Calculated properties

With r2SCAN, we obtain for Mg3ScN3 (space group P1) a formation energy from the elements of -1.2 eV per atom.
In the lab, UNi2 (P63/mmc) shows a density of 13.46 g/cm³ (C14). Calculations on UNi2 (space group P63/mmc) with r2SCAN yield a ρ of 13.78 g/cc, an E_compound − E_competing phases of 30 meV per atom and an electronic density of states at the Fermi level N(EF) of 0.96 per eV per atom.
With HSE06, we obtain for CuMg4V2O10 (space group P1) a max. atomic moment of 0.73 μB and an energy by which FM order is favored over the best competing order of -2 meV per magnetic atom.
With AMSET (on r2SCAN's bands), we obtain for AgMgCdInTe4 (space group I-4) (light: sun, lifetime: 1, gap: HSE06, bands: semilocal) a μn in the cell of 470.6 cm² V⁻¹ s⁻¹ and a hole mobility μp in the solar cell of 48.7 cm² V⁻¹ s⁻¹.
Calculations on alpha-Mn2SiO4 with r2SCAN yield a largest altermagnetic splitting between spin-up and spin-down bands of 0.16 eV, an avg. altermagnetic splitting ΔE_avg of 0.016 eV and a stabilization energy of the best altermagnetic state over the best non-altermagnetic state of 2.1 meV per magnetic atom.
Calculations on Tb3Cr3Ge2Te2 (space group P4mm) with r2SCAN yield a cell volume per atom of 23 Å3/atom.
Calculations on the (211) surface of PaRu3B (space group Pm-3m) with r2SCAN yield a surface energy γ of 2.7 J m-2.
With r2SCAN, we obtain for the (114) face of Mg4Ni2GeO8 (space group I4/mmm) a surface energy γ of 1.7 J m-2.
Calculations on NiZrSnO6 (space group Pca21) with r2SCAN+U+rVV10 yield a net spin moment of 0.0 Bohr magnetons per atom.
Calculations on V4SiAs4 (space group P21/m) with r2SCAN+rVV10 yield a max. atomic moment of 1.43 μB, a magnetisation μ0M of 0.00 T and an unsigned degree of spin polarisation at EF of 15 %.
With r2SCAN, we obtain for CuBe2WN3 (space group R3m) a formation energy from the elements of -0.7 eV per atom.
With r2SCAN, we obtain for K3In2 (space group P4132) a cell volume per atom of 39 Å3/atom.
With r2SCAN, we obtain for BiIn3Te6 (space group P21/m) a ρ of 5.76 g/cc, an E_compound − E_competing phases of 16 meV per atom and an E_coh per atom of 2.70 eV per atom.
With r2SCAN, we obtain for Co2CuGe3 (space group Pmc21) a calculated Eg of 0.0 eV.
Calculations on Fe4Pt5 (space group I4/mmm) with r2SCAN yield a ρ of 15.57 g/cc, an E_compound − E_competing phases of 83 meV per atom, an E_coh per atom of 5.48 eV per atom and an electronic density of states at the Fermi level N(EF) of 0.77 per eV per atom.
Calculations on CaAl2TaS6 (space group P1) with r2SCAN yield a ρ of 3.42 g/cc, an E_compound − E_competing phases of 56 meV per atom, an E_coh per atom of 4.95 eV per atom and an electronic density of states at the Fermi level N(EF) of 0.23 per eV per atom.